DFT results

SG4 gives AgYAl4 (Immm) a formation enthalpy of -0.20 eV atom⁻¹.
GGA-PBEsol predicts that K2TlCl3 (Immm) ((100) plane strained biaxially by +0.5%) has a frequency of the lowest Γ-point optical mode (negative values denote imaginary frequencies) of 46.24 1/cm.
GFN1-xTB (tight binding) gives ordered Si0.5Ge0.5 (P-6m2) an average volume per atom of 23.2 Å³/atom.
HSE06 predicts that BaRh2GeAs (I4mm) has a B_0 of 78 GPa.
HSE06 predicts that KNaRbIrH6 (F-43m) (remark: doubtful: the cell is unstable against strain in DFT) has an elastic stiffness c11 of 69.26 GPa, an elastic stiffness c12 of 8.24 GPa and an elastic stiffness c44 of -82.05 GPa.
HSE06 predicts that ordered CdS0.25Se0.25Te0.5 (P-42m) (remark: without LO-TO splitting) has a maximum zone-center phonon frequency (no LO-TO splitting) of 237 1/cm.
GGA-PBEsol gives Li2RaGeSe4 (I-42m) a calculated minimum direct band gap of 1.309 eV.
r²SCAN predicts that Pb3O4 (Pbam) (+4.5% uniaxial strain parallel to [010]) has a lattice parameter along the a axis of 6.904 Å, a cell parameter along the b axis of 10.39 Å, a c-axis lattice parameter of 3.420 Å, a D_calc of 9.276 g cm⁻³, an average nearest-neighbour interatomic distance of 2.239 Å and a shortest O–neighbor distance in the first coordination shell of 2.191 Å. Experimentally, unstrained Pb3O4 (minium, P42/mbc) has a density of 8.926 g/cm³ (298 K, X-ray density).
r²SCAN+D4 gives BeCd4S5 (I-4) a CBM effective mass of 0.19 mₑ.
rVV10 predicts that Hf2TiS2Se4 (P3m1) ((0001) plane strained biaxially by -4.5%) has a D(E) averaged from about 0.2 eV below to about 0.2 eV above E_F of 0.210 states/eV per atom, a strain energy of 43.89 meV atom⁻¹ and a mean biaxial stress (tension positive) of -6.844 GPa.
r²SCAN predicts that ZnGeO3 (C2/m) has an average volume per atom of 10.5 Å³/atom.
GGA-PBEsol gives Zr6ScGa2N3 (C2/m) a frequency of the lowest Γ-point optical mode (negative values denote imaginary frequencies) of 57.12 1/cm.
r²SCAN predicts that Sc2HfO5 (Cmcm) (remark: without LO-TO splitting) has a maximum zone-center phonon frequency (no LO-TO splitting) of 748 1/cm.
r²SCAN+rVV10 predicts that Ca2MnO3 (P-3m1) has a magnetic moment of 0.83 μB/atom.
r²SCAN gives TiMn2O6 (P-31m) (remark: not the ground state) an average volume per atom of 9.5 Å³/atom.
HSE06+D3(BJ) gives MoTaSe4 (P-6m2) (remark: without LO-TO splitting) a maximum zone-center phonon frequency (no LO-TO splitting) of 365 1/cm.